Relaxed structures from a DFT study of C on O's site next to Ga on Al's site in Al2O3 (R-3c)

They can include metastable forms, forms that only their symmetry keeps from distorting, and reference structures, such as a clean host or a free molecule. Many lattices were held, and may come from another functional. Learned potentials proposed many of the starting structures, and made any amorphous part.

A supercell with the defect (75 Al, 1 C, 1 Ga and 113 O atoms, charge +1, net moment 1 μB), relaxed in HSE06:
190
Lattice="4.7596 10.9917 -4.3321 7.1393 -9.6178 -4.3321 -11.8989 -1.374 -4.3321" pbc="T T T"
Al 0.004 -0.013 -11.101
Al 0.018 -2.761 -10.607
Al -2.368 1.361 -10.588
Al 2.388 1.373 -10.593
O -0.914 -4.127 -9.763
O -3.091 -2.868 -9.776
O 1.665 -2.873 -9.755
O -0.701 -1.273 -9.795
O 1.483 -0.011 -9.761
O -0.699 1.27 -9.781
O -0.932 4.109 -9.754
O -3.113 -5.383 -9.749
O 4.04 -1.269 -9.75
O -3.3 0.003 -9.719
O 6.218 0.005 -9.743
O 4.032 1.261 -9.733
O -3.125 2.811 -9.695
O 1.663 2.858 -9.747
O -3.123 5.357 -9.739
Al -4.819 2.854 -8.994
Al -4.76 -5.496 -8.904
Al -0.007 -5.488 -8.9
Al -2.337 -1.392 -8.932
Al 2.403 -1.392 -8.912
Al 7.138 -1.374 -8.908
Al 0.024 2.746 -8.926
Al 4.757 2.751 -8.891
Al -2.388 6.856 -8.907
Al 0.074 -0.009 -8.481
Al -4.762 -8.245 -8.417
Al -2.386 -4.13 -8.434
Al 2.384 -4.123 -8.417
Al -4.776 -0.105 -8.432
Al 4.77 0.006 -8.414
Al 9.519 -0.004 -8.437
Al -2.367 4.114 -8.431
Al 2.391 4.122 -8.422
Al -4.755 8.232 -8.428
O -3.871 -1.488 -7.682
O -1.551 -0.098 -7.707
O -3.837 -9.626 -7.593
O -6.42 -8.359 -7.575
O -1.669 -8.353 -7.573
O -4.036 -6.767 -7.574
O 0.711 -6.744 -7.562
O -6.224 -5.499 -7.583
O -1.464 -5.493 -7.577
O 3.305 -5.488 -7.567
O -4.035 -4.254 -7.584
O 0.735 -4.236 -7.583
O 5.497 -4.226 -7.582
O -1.613 -2.653 -7.625
O -6.431 -2.648 -7.588
O 3.124 -2.642 -7.589
O 7.876 -2.633 -7.59
O 0.953 -1.38 -7.598
O 5.69 -1.372 -7.584
O 10.453 -1.381 -7.607
O -6.407 -0.126 -7.565
O 3.125 -0.113 -7.578
O 7.877 -0.11 -7.581
O 0.753 1.493 -7.589
O 5.501 1.498 -7.558
O 10.243 1.481 -7.589
O -6.142 2.703 -7.586
O 8.061 2.747 -7.567
O -1.414 2.768 -7.601
O 3.315 2.754 -7.569
O -4.012 3.89 -7.572
O 0.744 4.02 -7.579
O -6.393 5.585 -7.585
O -1.653 5.592 -7.581
O 3.107 5.612 -7.581
O -3.841 6.838 -7.59
O 0.917 6.871 -7.576
O -6.403 8.12 -7.604
O -1.661 8.12 -7.575
O -4.032 9.722 -7.581
O 5.5 4.014 -7.549
O -3.908 1.044 -7.045
Al 0.022 -2.749 -6.757
Al -2.09 1.351 -6.791
Al -7.136 -6.867 -6.749
Al -2.387 -6.864 -6.733
Al 2.363 -6.85 -6.72
Al -4.787 -2.782 -6.744
Al 4.767 -2.743 -6.741
Al 9.527 -2.742 -6.745
Al -7.145 1.368 -6.722
Al 2.402 1.368 -6.739
Al 7.157 1.366 -6.74
Al -4.751 5.467 -6.732
Al 0.002 5.506 -6.737
Al 4.748 5.513 -6.746
Al -2.391 9.607 -6.726
Al -4.761 -5.507 -6.26
Al -0.01 -5.49 -6.253
Al -7.166 -1.388 -6.255
Al 2.386 -1.373 -6.264
Al 7.147 -1.382 -6.263
Al 0.074 2.794 -6.255
Al -2.377 6.864 -6.262
Al 2.373 6.88 -6.258
Al 7.14 6.897 -6.283
Al 2.373 -9.604 -6.235
Al 4.76 -5.49 -6.241
Ga -2.372 -1.378 -6.24
Al -4.748 2.728 -6.164
Al 4.773 2.749 -6.238
Al -9.528 2.752 -6.249
C -3.493 0.232 -5.823
O 4.026 -9.723 -5.422
O 1.645 -8.124 -5.395
O 6.4 -8.136 -5.423
O -0.92 -6.865 -5.402
O 3.834 -6.865 -5.403
O -3.113 -5.617 -5.411
O 1.644 -5.604 -5.405
O 6.41 -5.608 -5.405
O -5.507 -4.038 -5.418
O -0.736 -3.999 -5.42
O 4.032 -4.01 -5.41
O -8.079 -2.766 -5.415
O -3.346 -2.797 -5.407
O 1.466 -2.749 -5.424
O 6.219 -2.748 -5.418
O -10.253 -1.488 -5.42
O -5.551 -1.529 -5.398
O -0.667 -1.476 -5.42
O 4.029 -1.491 -5.421
O -7.889 0.107 -5.413
O 1.665 0.12 -5.416
O 6.396 0.11 -5.432
O -10.449 1.372 -5.415
O -5.781 1.424 -5.359
O -0.883 1.386 -5.423
O 3.852 1.377 -5.405
O 1.679 2.644 -5.407
O -7.896 2.656 -5.412
O -3.074 2.657 -5.367
O -5.482 4.227 -5.406
O -0.711 4.237 -5.412
O 4.053 4.238 -5.395
O -3.297 5.483 -5.427
O 1.468 5.498 -5.412
O 6.196 5.548 -5.432
O -0.727 6.755 -5.418
O 4.023 6.764 -5.422
O 1.643 8.367 -5.427
O 6.401 8.357 -5.429
O 3.827 9.63 -5.441
O 6.457 2.643 -5.337
Al 4.755 -8.244 -4.571
Al -2.385 -4.133 -4.569
Al 2.376 -4.119 -4.583
Al -9.53 -0.008 -4.575
Al 0.019 0.011 -4.565
Al 4.745 -0.015 -4.572
Al 2.393 4.131 -4.561
Al -2.357 4.156 -4.556
Al 4.755 8.25 -4.592
Al -4.914 -0.001 -4.52
Al 2.379 -6.87 -4.082
Al -4.778 -2.757 -4.093
Al 4.755 -2.755 -4.098
Al -0.002 -2.747 -4.1
Al -7.187 1.406 -4.075
Al 2.387 1.38 -4.086
Al 0.015 5.502 -4.09
Al 4.749 5.5 -4.082
Al -2.414 1.467 -4.038
O 0.918 -4.115 -3.261
O 3.102 -2.859 -3.252
O -1.661 -2.848 -3.265
O -4.052 -1.244 -3.274
O -1.522 0.015 -3.331
O 3.106 -5.388 -3.235
O 0.712 -1.25 -3.249
O -6.259 0.014 -3.222
O 3.293 -0.003 -3.249
O -4.055 1.28 -3.225
O 0.72 1.264 -3.249
O -1.636 2.885 -3.226
O 3.116 2.863 -3.244
O 0.93 4.124 -3.245
O 3.117 5.382 -3.248
Al -2.4 -1.363 -2.428
Al 2.366 -1.371 -2.409
Al 0.01 2.757 -2.392
Al 0.003 0.006 -1.921
